Calculated properties

Q: What does DFT-r2SCAN give for Na3Nb4O12 (P1)?
A: The net magnetic moment μ is 0.00 μB/atom.

Q: What does r2SCAN+rVV10 give for MgBe2As2 (P-3m1)?
A: The atomic volume is 15.8 Å³ per atom.

Task: estimate the Boltzmann equation in r2SCAN+rVV10 result for Ag<sub>2</sub>Ga<sub>2</sub>TeSe<sub>3</sub> (No. 5).
Answer: wave-like tunneling fraction of the lattice thermal conductivity at 300 K from r2SCAN with van der Waals corrections 18.86 %, ratio of κ<sub>L</sub> in the most conductive direction to that in the least conductive at 300 K (Boltzmann transport, r²SCAN) 1.17, worst-direction phonon thermal conductivity k<sub>ph</sub> at 300 K (Boltzmann transport, r2SCAN) 0.61 W/(m K), mean relative phonon linewidth at 300 K (dispersion-corrected r2SCAN) 5.4 % and isotropic average of the lattice thermal conductivity tensor at 300 K (Boltzmann transport, r2SCAN meta-GGA) 0.64 W/(m K)

Q: What does DFT-HSE06 give for stannite Cu<sub>2</sub>FeSnTe<sub>4</sub> (temperature: 300) (remark: without scattering by spins)?
A: The highest principal lattice thermal conductivity at 300 K from the Peierls–Boltzmann equation with the HSE06 hybrid functional is 7.89 W/(m K), the mean phonon thermal conductivity κ<sub>ph</sub> at 300 K for isotopically pure material (Boltzmann transport, HSE06) is 7.76 W/(m K), the κ<sub>L</sub> along a at 300 K (HSE06, BTE) is 7.89 W/(m K), the HSE06-BTE κ<sub>l</sub> ∥ b at 300 K is 7.89 W/(m K) and the lattice thermal cond. κ<sub>latt</sub> ∥ c (T = 300 K, HSE06, Boltzmann eq.) is 7.15 W/(m K).

Q: What does r2SCAN+rVV10 give for Hg<sub>4</sub>Te<sub>2</sub>SeS (No. 121)?
A: The atomic volume is 30.9 Å³ per atom.

Task: estimate the DFT-r2SCAN result for the (20-21) Ta<sub>2</sub>Ni<sub>3</sub>Ga surface (No. 194).
Answer: γ<sub>surf</sub> 2.52 J/m2

Q: What does DFT-r2SCAN give for Y<sub>2</sub>CoSn<sub>6</sub> (No. 65)?
A: The B<sub>0</sub> is 70 GPa.

Task: estimate the G0W0 from r2SCAN result for Cl (Cmce).
Answer: onset of fast impact ionization (II) by conduction electrons in one-shot GW 12.8 eV, one-shot GW band gap adopted for the impact-ionization rate calculation 6.79 eV, hole energy at the onset of rapid impact ionization from G₀W₀ 12.6 eV and one-shot GW lifetime of electrons 15 eV above the bottom of the conduction band 3.01 fs

Task: estimate the DFT-r2SCAN result for La<sub>2</sub>NiN (No. 63).
Answer: r2SCAN pairing gap variation over the Fermi surface, with spin-orbit correction if any 59 %, intrinsic London penetration depth from r²SCAN, with any correction for spin-orbit coupling 72 nm, r2SCAN superconducting coherence length in the clean limit, including any spin-orbit correction 240 nm, r2SCAN λ⟨ω²⟩ with spin-orbit correction where applied 187 meV² and logarithmic moment ω<sub>log</sub> of the Eliashberg spectral function at the r2SCAN level, after any spin-orbit correction 13.9 meV

Task: estimate the r2SCAN+rVV10 result for MgHgSeS (No. 156).
Answer: net magnetic moment μ 0.00 μB/atom

Q: What does HSE06+D3 give for BiAsTeSe2 (R3m)?
A: The net magnetic moment μ is 0.00 μB/atom.

Task: estimate the PBEsol, with the gap widened to HSE06's result for CdGaAlS<sub>4</sub> (No. 82).
Answer: ε<sub>∞</sub> (scissor-corrected to the HSE06 gap) 4.8 and static dielectric constant with the band gap corrected to the HSE06 value 8.1